When tetragonal Sc₄NiIn₃ (No. 123) (spins ferromagnetic) is calculated with WC, the total magnetic moment per atom is 0.00 Bohr magnetons per atom.
We ran rSCAN on hexagonal Y₂HfTaZn₁₂ (No. 187) (remark: doubtful: it includes the strain energy of another functional's geometry) and found that its ΔEf is -0.20 eV per atom.
We ran PBEsol on tetragonal CuCdGe₂As₄ (No. 82) (-2.4% biaxial strain in the (001) plane) (remark: doubtful: the average over energy may be far from the value at the Fermi level itself, and can even change the other way) and found that its average DOS within approximately ±0.2 eV of the Fermi level is 0.393 states/eV per atom.
When orthorhombic IrAsTe (No. 29) is calculated with PBEsol (remark: without LO-TO splitting), the ω_max(Γ) is 258 cm-1.
We ran EV93 on Fe6In2SnSb (P-6m2) (no spin) and found that its average DOS within approximately ±0.4 eV of the Fermi level is 2.062 states/eV per atom.
When fcc Au (+2.4% uniaxial strain along [110], other dimensions held) is calculated with WC, the average DOS within approximately ±0.2 eV of the Fermi level is 0.295 states/eV per atom and the ⟨vF⟩ is 13.15 10⁵ m/s.
When monoclinic SnSiSSe₃ (No. 11) (on the lattice of SnGeSSe3) is calculated with HSE06+D3, the calculated Eg is 1.41 eV.
We ran r2SCAN+D3(BJ) on trigonal TiSn₃SSe₇ (No. 156) (+1.5% biaxial strain in the (0001) plane, other dimensions held) and found that its strain energy Es is 4.991 meV per atom and its mean in-plane stress (negative in compression) is 2.075 GPa.
When trigonal Rb₃ClBr₂ (No. 164) (on the lattice of Cs3ClBr2) is calculated with r²SCAN, the bulk modulus is 6 GPa.
We ran GFN1-xTB (tight binding) on cubic Cu₇Cd (No. 225) and found that its polycrystalline shear modulus in the Voigt-Reuss-Hill approximation is 12.57 GPa, its E_Hill is 35.53 GPa, its elastic modulus C11 is 77.39 GPa, its elastic modulus C12 is 64.01 GPa, its elastic modulus C44 is 19.14 GPa and its Poisson's ratio (Hill) is 0.413.
When orthorhombic MnFe₅Pd₂ (No. 47) is calculated with PBEsol, the average DOS within approximately ±0.2 eV of the Fermi level is 0.823 states/eV per atom, the near-EF spin polarization is -43.66 % and the maximum site-projected spin moment is 3.342 Bohr magnetons.
We ran PBEsol on orthorhombic TaTi₃C₂Si₂ (No. 25) (at 6 GPa) and found that its cell volume per atom is 13.1 Å3/atom.